First-principles data

gaseous ReS, name: rhenium monosulfide
functional: PBE0-D3(BJ)//ωB97X-D3(BJ)
remark: not checked against measurements; includes a large, rough spin-orbit shift
vertical detachment energy of the anion: 1.92 eV

gaseous BCl2(NEtMe), name: dichloro(ethylmethylamino)borane
functional: r2SCAN-D4//ωB97X-D3(BJ)
remark: not checked against measurements; the ion is at best metastable
vertical detachment energy of the anion: 0.77 eV

gaseous Zr(NEtMe)2, name: bis(ethylmethylamido)zirconium
functional: B2GP-PLYP-D3(BJ)//ωB97X-D3(BJ)
remark: not checked against measurements; spin-contaminated
vertical detachment energy of the anion: 0.35 eV

gaseous MoO(OMe)2, name: dimethoxooxomolybdenum
functional: ωB97M-V//ωB97X-D3(BJ)
remark: not checked against measurements
vertical detachment energy of the anion: 1.27 eV

gaseous ReH4, name: rhenium tetrahydride
functional: B2GP-PLYP-D3(BJ)//ωB97X-D3(BJ)
remark: not checked against measurements; spin-contaminated
vertical detachment energy of the anion: 3.09 eV

gaseous CF3CH=CHF, name: (E)-1,3,3,3-tetrafluoropropene
functional: r2SCAN-D4//ωB97X-D3(BJ)
remark: not checked against measurements; the ion is at best metastable
vertical detachment energy of the anion: 1.05 eV

gaseous Al(Me-amd), name: (N,N'-dimethylacetamidinato)aluminium
functional: ωB97M-V//ωB97X-D3(BJ)
remark: not checked against measurements; the ion is at best metastable
vertical detachment energy of the anion: 0.30 eV

gaseous Co(CO)(NO)(OH2), name: aqua(carbonyl)(nitrosyl)cobalt
functional: CCSD(T)//ωB97X-D3(BJ)
remark: not checked against measurements; not a one-electron transition, so may not be a spectrum's first strong band
VDE of the anionic complex of weakly interacting fragments: 2.68 eV

gaseous SnMe3(CF3), name: trimethyl(trifluoromethyl)tin
functional: ωB97M-V//ωB97X-D3(BJ)
remark: not checked against measurements; the ion is at best metastable
vertical detachment energy of the anion: 1.61 eV

gaseous Cu(acac)(CNMe), name: (acetylacetonato)(methyl isocyanide)copper
functional: PBE0-D3(BJ)//ωB97X-D3(BJ)
remark: not checked against measurements; the ion is at best metastable
vertical detachment energy of the anion: 0.93 eV

gaseous WI6, name: tungsten hexaiodide
functional: r2SCAN-D4//ωB97X-D3(BJ)
remark: not checked against measurements; probably a little low, as the bonds to iodine come out too short
vertical detachment energy of the anion: 3.78 eV

gaseous ZrF2(OH)2, name: difluorodihydroxozirconium
functional: r2SCAN-D4//ωB97X-D3(BJ)
remark: not checked against measurements; the ion is at best metastable
vertical detachment energy of the anion: 1.19 eV

gaseous BCl(NH3), name: amminechloroboron
functional: CCSD(T)//ωB97X-D3(BJ)
remark: not checked against measurements; the ion is at best metastable
VDE of the anionic complex of weakly interacting fragments: 1.66 eV

gaseous SeCl(NH2), name: amidochloroselenium
functional: ωB97M-V//ωB97X-D3(BJ)
remark: not checked against measurements; spin-contaminated
VDE of the anionic complex of weakly interacting fragments: 4.34 eV

gaseous Me2SO2, name: dimethyl sulfone
functional: CCSD(T)//ωB97X-D3(BJ)
remark: not checked against measurements; the ion is at best metastable
VDE of the anionic complex of weakly interacting fragments: 2.94 eV

gaseous CH2FCH2F, name: 1,2-difluoroethane
functional: B2GP-PLYP-D3(BJ)//ωB97X-D3(BJ)
remark: not checked against measurements; an electronic state is unsure; the ion is at best metastable
VDE of the anionic complex of weakly interacting fragments: 4.20 eV